{"formula": "zb-Al₀.₆₇Sc₀.₃₃N:Si with Si on 6.25% of cation sites and compensating cation vacancies on 2.08%", "case": "fully relaxed Al₂₈Sc₁₆Si₃N₄₈ supercell, one special quasi-random structure", "xc": "r2SCAN+rVV10", "average Bader charge of Al [e]": 2.48, "average Bader charge of Sc [e]": 1.87, "average Bader charge of Si [e]": 3.13, "average Bader charge of N [e]": -2.27}
{"formula": "Gd-doped wurtzite Al₀.₆₇Sc₀.₃₃N with Gd on 12.5% of cation sites", "case": "fully relaxed Al₂₆Sc₁₆Gd₆N₄₈ supercell, one special quasi-random structure", "xc": "r2SCAN+rVV10", "average Bader charge of Al [e]": 2.49, "average Bader charge of Sc [e]": 1.88, "average Bader charge of Gd [e]": 1.86, "average Bader charge of N [e]": -2.21}